{"formula": "B3 Ba3 Br1 O9 Pb2", "sg": "C222_1", "xc": "r2SCAN shifted to the HSE06 gap + SOC", "threshold energy for direct absorption of 1 per micrometer [eV]": 3.95, "computed absorption edge offset above E_g [eV]": 0.24, "threshold energy for direct absorption of 10 per micrometer [eV]": 4.31, "α_dir(589 nm) [per μm]": 0.00, "ideal solar cell efficiency for a 0.5 μm thick absorber with direct absorption only [%]": 0.1}
{"formula": "Ag1 Cu3 F7", "sg": "P-1", "xc": "r2SCAN shifted to the HSE06 gap", "threshold energy for direct absorption of 1 per micrometer [eV]": 3.47, "computed absorption edge offset above E_g [eV]": 0.08, "threshold energy for direct absorption of 10 per micrometer [eV]": 3.54, "α_dir(589 nm) [per μm]": 0.00, "ideal solar cell efficiency for a 0.5 μm thick absorber with direct absorption only [%]": 1.4}